Compound  Symmetry  Functional  States at the Fermi level [per eV per atom]
orthorhombic Ti6MoZn5  Cmmm  DFT (r2SCAN)  0.81